Within r²SCAN+rVV10, Li2Mg3BiSbTe (space group P3m1) is found to have a theoretical band gap of 1.52 eV.
ZnAl2Se4 (space group Cm) was studied in DD-r²SCANH with spin-orbit coupling, where its theoretical band gap equals 3.82 eV. In the lab, ZnAl2Se4 (I-4) shows a band gap of 3.68 eV (single crystal, 10 K, direct, from A exciton series limit, E||c, excitonic reflection spectra).
Within HSE06, tetragonal Mg₂SnS₄ (space group No. 122) is found to have a theoretical band gap of 2.83 eV. As measured, Mg2SnS4 (orthorhombic, Pnma) has a band gap of 2.05 eV (approximate).
Within HSE06, cubic Zr₃GeO₈ (space group No. 215) is found to have a theoretical band gap of 5.76 eV.
Within r2SCAN, orthorhombic CaRuInGe₂ (space group No. 57) is found to have a theoretical band gap of 0.00 eV.
Within r2SCAN, trigonal TiInC (space group No. 156) is found to have a theoretical band gap of 0.00 eV.
Within r²SCAN+rVV10, triclinic PdGeSb₂S₆ (space group No. 2) is found to have a theoretical band gap of 1.34 eV.
Within PBEsol, Ti3RePt (space group I4mm) is found to have a theoretical band gap of 0.00 eV.
Within r2SCAN, Fe7Al8 (space group C2221) is found to have a theoretical band gap of 0.00 eV.
Within r²SCAN+U+rVV10, tetragonal Sn₂VO₄ (space group No. 135) is found to have a theoretical band gap of 0.70 eV.
Within r2SCAN, CsAgF3 (space group I4/mcm) is found to have a theoretical band gap of 0.22 eV.
Within r²SCAN+U, rhombohedral MnF₃ (manganese(III) fluoride) (space group No. 148) is found to have a theoretical band gap of 0.56 eV.
Within HSE06 with spin-orbit coupling, rhombohedral Ba₂Ag₂PbBi₂Mg₂Te₆ (space group No. 166) is found to have a theoretical band gap of 0.00 eV.
rhombohedral Ba₄Tc₃O₁₂ (space group No. 166) was studied in PBEsol, where its theoretical band gap equals 0.00 eV.
orthorhombic CaSeO₄ (calcium selenate) (space group No. 46) was studied in DD-r²SCANH with spin-orbit coupling, where its theoretical band gap equals 6.15 eV.
Within r2SCAN, rhombohedral Nb₁₅Al₃Sn₂ (space group No. 148) is found to have a theoretical band gap of 0.00 eV.
Within r²SCAN+U+rVV10, Fe4Ge3F24 (space group R-3) is found to have a theoretical band gap of 3.52 eV.
Within r²SCAN+rVV10, triclinic AlSi₅B₂₃ (space group No. 1) is found to have a theoretical band gap of 1.31 eV.
Within HSE06, cubic LiFeCr₄S₈ (space group No. 216) is found to have a theoretical band gap of 1.45 eV.
Within HSE06, monoclinic Cs₂AuBi (space group No. 11) is found to have a theoretical band gap of 1.09 eV.
NaYGe (space group P63/mmc) was studied in r2SCAN, where its theoretical band gap equals 0.00 eV.
Within r²SCAN+rVV10, trigonal Y₂ZnAs₂Se (space group No. 156) is found to have a theoretical band gap of 0.00 eV.
monoclinic RbLi(NO₃)₂ (space group No. 7) was studied in HSE06, where its theoretical band gap equals 5.35 eV.
triclinic In₂WO₃ (space group No. 2) was studied in HSE06, where its theoretical band gap equals 0.00 eV.
TaN2 (space group Pcca) was studied in HSE06, where its theoretical band gap equals 0.00 eV.
tetragonal BaSrIn₂Se₅ (space group No. 140) was studied in r2SCAN, where its theoretical band gap equals 0.58 eV.
monoclinic LiFe₃Mo₂O₈ (space group No. 12) was studied in r²SCAN+U, where its theoretical band gap equals 1.44 eV.
Within HSE06, triclinic Rb₁₀MnGa₃Al₆O₂₀(OH)₄ (space group No. 1) is found to have a theoretical band gap of 1.60 eV.
monoclinic Ca₅Zr₃Ge₆SiTeO₂₈ (space group No. 6) was studied in DD-r²SCANH with spin-orbit coupling, where its theoretical band gap equals 5.65 eV.
triclinic Li₂Hg₂O₂(O₂) (space group No. 2) was studied in GW (G0W0@r²SCAN), where its theoretical band gap equals 2.29 eV.
Within r²SCAN+rVV10, Ga2TaSe5 (space group P1) is found to have a theoretical band gap of 0.27 eV.
Within r²SCAN+U, triclinic YNiO(BO₃) (space group No. 1) is found to have a theoretical band gap of 2.11 eV.